First-principles data

Q: What does r²SCAN+rVV10 give for a Ta atom (in C6H19N3OTa; bonded to O and 3 N, and to 2 O of the surface) of the adsorbed product of the step O-Ta(NMe2)4* + H2O → O-Ta(NMe2)3(OH)* + HNMe2 (earlier: Ta(NMe2)5 binds at O-H and loses NMe2 as HNMe2) on hydroxylated (-111) surface of monoclinic HfO₂ with 2.3 terminal and 2.3 bridging OH groups per nm² (surface coverage 0.76 nm⁻²) (remark: the product may have lower forms)?
A: The tantalum–oxygen bond length is 1.98 Å, the shortest Ta–N bond length is 2.00 Å, the longest Ta-N bond distance is 2.18 Å, the shortest Ta–O bond length to the surface is 2.01 Å, the Ta-O bond length to surface (max) is 2.16 Å and the z coordinate relative to the highest non-hydrogen atom of the slab without adsorbate is 0.7 Å.